DFT results

At the r2SCAN with HSE06 band edges + a polaron self-interaction correction level, Hf incorporated on the Si sublattice in low quartz (SiO2) shows a ZPL position for electron capture by a center of charge +1 of 6.96 eV, a reorganisation energy λ for electron capture by a centre of charge +1 of 3.64 eV, a mean phonon energy of the q → q − 1 electron-capture transition with q = +1 of 46 meV, a classical barrier for nonradiative electron capture in the +1 charge state of 0.76 eV and a PL FWHM (300 K, electron capture, initial charge +1) of 1.14 eV.